Simulation summary

## As2Cu2Hf2PbSi [P-4m2, #115]
mBEEF results
near-Fermi-level density of states (DOS, window half-width ≈ 0.2 eV): 0.117 states/eV per atom

## AlCo6Ga [P4/mmm, #123], ε_biax = +1.5% in the (110) plane
r2SCAN results
near-Fermi-level density of states (DOS, window half-width ≈ 0.2 eV): 0.605 states/eV per atom
spin polarisation near the Fermi level: -47.59 %
maximum local spin moment: 1.763 μ_B

## FeMnSe3 [P21/m, #11]
PBEsol results
near-Fermi-level density of states (DOS, window half-width ≈ 0.2 eV): 0.815 states/eV per atom
spin polarisation near the Fermi level: -47.66 %
maximum local spin moment: 2.498 μ_B

## Heusler Co2MnSi [Fm-3m, #225], (001) biaxial strain, ε∥ = +2.4%, ε⊥ = 0
r2SCAN results
near-Fermi-level density of states (DOS, window half-width ≈ 0.2 eV): 0.302 states/eV per atom
average electron speed at the Fermi level: 5.382 10⁵ m/s
spin polarisation near the Fermi level: 93.71 %
maximum local spin moment: 3.225 μ_B
strain-induced change in total energy: 19.54 meV per atom
average in-plane normal stress (+ tensile, − compressive): 11.27 GPa
measured: unstrained Co2MnSi (Heusler, Fm-3m): ordered moment = 3.57 μB (for Mn)

## C4HfTi3 [Cmmm, #65], (001) biaxial strain, ε∥ = -3%, ε⊥ = 0
rSCAN results
near-Fermi-level density of states (DOS, window half-width ≈ 0.2 eV): 0.129 states/eV per atom

## Sc2Au2Cd3 [R-3m], -1.2% biaxial strain in the (0001) plane
AM05 results
near-Fermi-level density of states (DOS, window half-width ≈ 0.2 eV): 0.475 states/eV per atom

## CoIr2Pd3 [R32, #155], fixed CoNi2Pd3 cell
r2SCAN results
near-Fermi-level density of states (DOS, window half-width ≈ 0.2 eV): 1.218 states/eV per atom
spin polarisation near the Fermi level: 4.66 %
maximum local spin moment: 2.053 μ_B

## Cr3Ti5 [P4/mmm, #123]
PBEsol results
near-Fermi-level density of states (DOS, window half-width ≈ 0.2 eV): 1.697 states/eV per atom

## Fe5Si4W [P4/mmm, #123]
HSE12s results
near-Fermi-level density of states (DOS, window half-width ≈ 0.2 eV): 0.174 states/eV per atom

## AlCoU [P-62m, #189], ε_biax = +1.5% in the (0001) plane
r2SCAN results
remark: doubtful
near-Fermi-level density of states (DOS, window half-width ≈ 0.2 eV): 0.739 states/eV per atom
spin polarisation near the Fermi level: 6.33 %

## Mg5Pd4Pt [P4/mmm, #123], +2.25% [100]/[001] shear strain
HSE06 results
remark: doubtful
near-Fermi-level density of states (DOS, window half-width ≈ 0.2 eV): 0.229 states/eV per atom

## HgPb3Te4 [P4/mmm, #123]
rMS-RPBEl results
remark: doubtful: the average over energy may be far from the value at the Fermi level itself, and can even change the other way
near-Fermi-level density of states (DOS, window half-width ≈ 0.2 eV): 0.399 states/eV per atom